Simulation summary

an N vacancy with added Cl near the interface of pseudomorphic Al0.25Ga0.75N on GaN(0001), 1.6 Å into the GaN from interface 1, the Ga face, (0001), of GaN against Al0.25Ga0.75N by DFT-HSE06 (remark: one site in one model) -> net spin magnetic moment in charge state +2 0.00 μB, d(Cl–Ga), shortest bond of the Cl atom, q = +2 2.365 angstrom, Q(Cl) from IAO analysis, charge state +2 0.05 e
Ge dangling bond (backed by two Si and one Ge) with N in place of the Ge near the interface of SiO2 on relaxed Si0.5Ge0.5(001), within Si$_{0.5}$Ge$_{0.5}$, 1.4 Å from interface no. 1 by DFT-HSE06 (remark: one site in one model) -> net spin magnetic moment in charge state 0 0.00 μB, d(N–Si), shortest bond of the N atom, q = 0 1.786 angstrom, Q(N) from IAO analysis, charge state 0 -0.95 e
niobium interstitial embedded in the layer of an unsupported 2H-WS$_2$ monolayer by DFT-HSE06 (remark: the same atoms are lower as another defect; such sites, shapes and spins missed their lab check) -> μ$_{spin}$, net, at charge +1 2 μB, shortest Nb–S interatomic distance at charge +1 2.31 angstrom, atomic charge of Nb by Bader partitioning, total charge +1 1.47 e, μ$_{spin}$, net, at charge 0 1 μB, shortest Nb–S interatomic distance at charge 0 2.32 angstrom, atomic charge of Nb by Bader partitioning, total charge 0 1.39 e
undercoordinated Si site (three O neighbors, one dangling bond) to which S has been added near the boundary between SiO$_2$ and the polar planes of 4H-SiC, 4.6 Å into the amorphous SiO$_2$ from interface 1, the Si face (0001) of 4H-SiC against SiO$_2$ by DFT-HSE06 (remark: one site in one model) -> net spin magnetic moment in charge state 0 1 μB, d(S–Si), shortest bond of the S atom, q = 0 2.100 angstrom, Q(S) from IAO analysis, charge state 0 -0.20 e, maximum Hirshfeld spin moment on a single atom (S), charge state 0 0.81 μB